Task: estimate the r2SCAN+rVV10 result for rhombohedral Na2Te7 (space group R-3).
Answer: density 4.98 g/cm³, signed distance to the hull of all other phases (positive above) 161 meV/atom and E_coh per atom 2.46 eV/atom

Task: estimate the r²SCAN result for CoMnSi2N4 (space group C2).
Answer: density 4.56 g/cm³, signed distance to the hull of all other phases (positive above) 17 meV/atom and E_coh per atom 5.43 eV/atom

Q: What does r²SCAN give for orthorhombic GdNi2Si (space group Cmcm)?
A: The density is 7.92 g/cm³, the signed distance to the hull of all other phases (positive above) is 3 meV/atom, the E_coh per atom is 5.16 eV/atom and the density of states at the Fermi energy is 0.67 per eV per atom.

Task: estimate the r2SCAN+U+rVV10 result for triclinic Ca2MnSbO6 (space group P-1).
Answer: density 5.04 g/cm³ and signed distance to the hull of all other phases (positive above) -15 meV/atom

Task: estimate the GGA-PBE result for hexagonal CsVBr3 (space group P6_3/mmc).
Answer: density 4.24 g/cm³, signed distance to the hull of all other phases (positive above) -43 meV/atom and E_coh per atom 3.34 eV/atom

Q: What does r²SCAN give for cubic Ba2SnTcO6 (space group Fm-3m)?
A: The density is 7.12 g/cm³, the signed distance to the hull of all other phases (positive above) is 36 meV/atom and the E_coh per atom is 5.47 eV/atom.

Q: What does r2SCAN+rVV10 give for tetragonal La2HfN2Te2 (space group I4/mmm)?
A: The density is 7.86 g/cm³ and the E_coh per atom is 6.12 eV/atom.

Task: estimate the r2SCAN+rVV10 result for YbHO (space group F-43m).
Answer: density 9.27 g/cm³, signed distance to the hull of all other phases (positive above) 2 meV/atom and E_coh per atom 4.74 eV/atom

Q: What does r²SCAN give for GdPtSi2 (space group Immm)?
A: The density is 9.31 g/cm³, the signed distance to the hull of all other phases (positive above) is 17 meV/atom, the E_coh per atom is 5.78 eV/atom and the density of states at the Fermi energy is 0.23 per eV per atom.

Task: estimate the GGA-PBE result for tetragonal Sr2CuPdO4 (space group I-42m).
Answer: density 6.01 g/cm³, signed distance to the hull of all other phases (positive above) 49 meV/atom, E_coh per atom 4.52 eV/atom and density of states at the Fermi energy 0.40 per eV per atom

Q: What does GGA-PBE give for monoclinic Rb3LuCl6 (space group P2_1/c)?
A: The density is 3.05 g/cm³, the signed distance to the hull of all other phases (positive above) is -21 meV/atom and the E_coh per atom is 3.67 eV/atom.

Task: estimate the r²SCAN result for tetragonal titanium(III) oxyfluoride (space group P4/mmm).
Answer: density 4.29 g/cm³, signed distance to the hull of all other phases (positive above) 0 meV/atom, E_coh per atom 6.18 eV/atom and density of states at the Fermi energy 0.39 per eV per atom
In the lab, TiOF (rutile, P42/mnm) shows a density of 4.22 g/cm³ (X-ray density, X-ray cell).

Task: estimate the r²SCAN result for monoclinic vanadium sesquioxide.
Answer: density 5.02 g/cm³, signed distance to the hull of all other phases (positive above) -38 meV/atom, E_coh per atom 6.21 eV/atom and density of states at the Fermi energy 0.41 per eV per atom
Measurements on V2O3 (C2/c) find a cohesive energy of 6.1761 eV per atom (monoclinic, 0 K). Measurements on V2O3 (corundum, R-3c) find a density of 4.87 g/cm³ (given as specific gravity).

Task: estimate the r²SCAN result for monoclinic LiHB2O4 (space group Pc).
Answer: density 2.74 g/cm³, signed distance to the hull of all other phases (positive above) 38 meV/atom and E_coh per atom 5.70 eV/atom

Task: estimate the r²SCAN result for cubic Mn3OsN (space group Pm-3m).
Answer: density 10.27 g/cm³, E_coh per atom 4.75 eV/atom and density of states at the Fermi energy 0.658 per eV per atom

Task: estimate the r²SCAN result for cubic NaLuPd6O8 (space group Pm-3).
Answer: density 8.46 g/cm³, signed distance to the hull of all other phases (positive above) -20 meV/atom, E_coh per atom 4.55 eV/atom and density of states at the Fermi energy 0.14 per eV per atom

Q: What does r²SCAN give for hexagonal BaPt2Zn3 (space group P6/mmm)?
A: The density is 10.24 g/cm³, the signed distance to the hull of all other phases (positive above) is 31 meV/atom, the E_coh per atom is 3.57 eV/atom and the density of states at the Fermi energy is 0.33 per eV per atom.

Task: estimate the r2SCAN+D4 result for P4S14 (space group P-1).
Answer: density 2.10 g/cm³ and signed distance to the hull of all other phases (positive above) 53 meV/atom

Task: estimate the r²SCAN result for triclinic Li4MoO5 (space group P-1).
Answer: density 3.85 g/cm³ and E_coh per atom 4.90 eV/atom

Q: What does GGA-PBE give for monoclinic La4O4SeS (space group P2/c)?
A: The density is 5.93 g/cm³, the signed distance to the hull of all other phases (positive above) is 4 meV/atom and the E_coh per atom is 6.63 eV/atom.

Q: What does r2SCAN+rVV10 give for hexagonal cesium hexafluorovanadate(V) (space group P6_3mc)?
A: The density is 3.17 g/cm³ and the E_coh per atom is 4.49 eV/atom.

Task: estimate the r²SCAN result for cubic V6ReHg (space group Pm-3).
Answer: density 10.15 g/cm³, signed distance to the hull of all other phases (positive above) 123 meV/atom, E_coh per atom 4.54 eV/atom and density of states at the Fermi energy 0.78 per eV per atom

Task: estimate the r²SCAN result for monoclinic KLi2AlF6 (space group C2/m).
Answer: density 2.43 g/cm³ and E_coh per atom 4.74 eV/atom

Q: What does r²SCAN give for URhSn (space group P-62m)?
A: The density is 11.89 g/cm³, the signed distance to the hull of all other phases (positive above) is -78 meV/atom, the E_coh per atom is 5.37 eV/atom and the density of states at the Fermi energy is 0.83 per eV per atom.